Simulation summary

Within r2SCAN meta-GGA, NbTaP<sub>2</sub> [#44] (+1.5% uniaxial deformation along [010]) is found to have a maximum first-shell bond length around phosphorus of 2.548 Å and a mean transverse strain ε<sub>trans</sub> of -0.474 %.
Within DFT (PBE), cubic BaZrO3 [Pm-3m] (-3% biaxial strain in the (001) plane) is found to have a calculated density of 6.307 g/cm³, a mean distance to the closest neighbouring atom of 2.245 Å, a minimum distance from Ba to its nearest neighbors of 2.905 Å, a maximum first-shell bond length around barium of 2.978 Å and a strain perpendicular to the (001) plane of 1.814 %. Measurements on unstrained BaZrO3 (Pm-3m) find a density of 6.26 g/cm³ (pycnometry).
Within DFT (PBE), Pb2HfTiO6 [P4/mmm] is found to have a calculated lowest direct band-gap energy E<sub>dir</sub> of 1.679 eV.
Within DFT (PBE), SnSi<sub>3</sub>C<sub>4</sub> [#156] ((0001)-plane biaxial strain: +2%) is found to have a calculated lowest direct band-gap energy E<sub>dir</sub> of 2.595 eV.